formula	symmetry	case	method	remark	result
fcc Ir	Fm-3m	(311) surface, 13.9 Å film	HSE	doubtful: it includes the strain energy of another functional's geometry	surface formation energy 3.29 J m-2
Mg1 Sn5(10-10) surface	P-62m	14.8 Å film	GGA-PBEsol	-	average distance from each atom to its closest neighbor 3.137 Å; slab thickness between the outermost nuclei 12.82 Å; closest atom–atom distance 3.070 Å